When amorphous Al3O3N with one added Mg atom (charge state q = +2, lowest-energy site per supercell, averaged over supercells) is calculated with r2SCAN (remark: a learned potential made the glass), the q_Bader(Mg) is 1.75 e and the net spin moment is 0 Bohr magnetons. We ran rev-vdW-DF2 on CO2/θ-CuAl2(001) (Al-terminated) and found that its d_min(O–Al), adsorbate O to surface Al is 1.84 Å, its d_min(C–Al), adsorbate C to surface Al is 2.05 Å and its length of the longest O-C bond within the adsorbed species is 1.31 Å. When an In atom (bonded to 5 O; to 6 O without the defect; 2.51 Å from the defect) at an O vacancy holding one H (charge +1; as H on metal; the missing O was bonded to 1 In, 1 Ga and 2 Zn; nearest metals Zn at 2.0 Å, Zn at 2.0 Å, In at 2.5 Å, Ga at 2.9 Å and Ga at 3.2 Å) in amorphous In-Ga-Zn oxide (In:Ga:Zn = 3:1:2) is calculated with LAK on r2SCAN geometries (remark: such values missed their lab check, which had only other elements; a learned potential made the glass), the ¹¹⁵In quadrupolar coupling constant C_Q is 219 MHz. We ran ωB97M-V//r2SCAN+rVV10 on SiH2(NEt2)2 adsorbed on bare Ge(100), with buckled dimers (p(2×2)) (intact molecule, surface coverage 0.39 nm^-2) (remark: the same calculation in r2SCAN+rVV10 missed its lab check) and found that its adsorption energy (negative if bound) is -1.75 eV. We ran rev-vdW-DF2//r2SCAN+rVV10 on the reaction [CH3O]* + Mo(NtBu)2(NMe2)2 → NMe2* + [CH3O]Mo(NtBu)2(NMe2) (Mo(NtBu)2(NMe2)2 = bis(tert-butylimido)bis(dimethylamido)molybdenum) at a full inhibitor layer of trimethoxy(propyl)silane (bound by Si(nPr)(OMe)3 → SiC5H13O2* + CH3O*; 1.7 per nm²), less one molecule per cell, on clean TiN(100) (1.78 nm² surface unit cell) (remark: not checked against measurements; from a constrained structure, not a true saddle; the constraint may raise the top; the products lie above the transition state) and found that its saddle-point energy relative to the isolated reactants is 0.31 eV. We ran r2SCAN+rVV10 on rescaled rev-vdW-DF2 geometries on the Mo_Ti defect 2.2 Å below the Ti(0001) surface (remark: the same calculation in rev-vdW-DF2 missed its lab check on pure metals; magnetic, but relaxed without spin) and found that its substitutional formation energy E_form (Mo supplied by solid molybdenum, Ti removed to solid titanium) is 0.45 eV. When SiBr2Cl(ads) on hex. MoSi2(10-11) (Si-term.) is calculated with rev-vdW-DF2 (remark: the surface itself rearranges), the shortest silicon-silicon bond from adsorbate to surface is 2.36 Å, the d_min(Br–Mo), adsorbate Br to surface Mo is 2.81 Å, the d_min(Br–Si), adsorbate Br to surface Si is 2.81 Å, the intra-adsorbate Cl–Si bond length is 2.07 Å and the length of the longest Si-Br bond within the adsorbed species is 2.44 Å. When HfCl4 adsorbed on bare NiSi(010), in the setting Pnma, whose b is the shortest axis (coverage 0.89 per nm², intact) is calculated with rev-vdW-DF2 (remark: not checked against measurements; may include a relaxation of the slab itself; the thin slab distorts; the surface is metastable, as it has a lower form), the adsorption energy (negative if bound) is -1.69 eV.